Computed values

m-ZrO2 (-111) slab in vacuum (P21/c, 6 cation layers), with 2 H2O taken up on each face, doped with 1 Ti for Zr per 44 Å² cell, dopants in the outermost cation layer | r²SCAN+rVV10 (remark: not checked against measurements; sensitive to the arrangement of H) | change in E_vac(dopant side) − E_vac(far side) due to doping: -0.25 eV
unsupported (100) nanosheet comprising 6 cationic layers of orthorhombic Pca21-Hf0.5Zr0.5O2, polar axis c, Hf and Zr in alternate planes, 1×2 cell, bare, doped with 1 Mg for Hf and 1 O vacancy per 51 Å² cell, dopants in the middle layers | LDA on r²SCAN+rVV10 geometries (remark: not checked against measurements; the doped film is only metastable; includes a rearrangement of a face; its sign can depend on which middle layer the dopants took) | vacuum-level offset relative to its undoped value (high-E_vac face minus low-E_vac face, labelled prior to doping): -0.22 eV
unsupported (111) nanosheet comprising 6 cationic layers of orthorhombic Pca21-Hf0.5Zr0.5O2, polar axis c, Hf and Zr in alternate planes, with 1 × (OH⁻ added on the positive face and H⁺ added on the negative face), doped with 1 Ti for Hf per 45 Å² cell, dopants in the outermost cation layer at the polarization's positive face | r²SCAN on r²SCAN+rVV10 geometries (remark: not checked against measurements; sensitive to the arrangement of H) | dopant-induced shift in the vacuum-level step ΔE_vac (P+ surface minus P− surface): 0.09 eV
unsupported (111) nanosheet comprising 6 cationic layers of orthorhombic Pca21-ZrO2, polar axis c, 1×2 cell, with 2 × (OH⁻ added on the positive face and H⁺ added on the negative face), doped with 2 La for Zr and 1 O vacancy per 92 Å² cell, dopants in the outermost cation layer at the polarization's negative face | r²SCAN+rVV10 (remark: not checked against measurements; includes a lasting rearrangement of the host; sensitive to the arrangement of H) | dopant-induced shift in the vacuum-level step ΔE_vac (P+ surface minus P− surface): 0.56 eV
a free-standing (001) film of 6 cation layers cut from monoclinic (P21/c) Hf0.5Zr0.5O2, Hf and Zr in alternate planes, 2×1 cell, bare, doped with 1 Sr for Hf and 1 O vacancy per 53 Å² cell, dopants in the middle layers | LDA on r²SCAN+rVV10 geometries (remark: not checked against measurements; its sign can depend on which middle layer the dopants took) | vacuum-level offset relative to its undoped value (high-E_vac face minus low-E_vac face, labelled prior to doping): -0.53 eV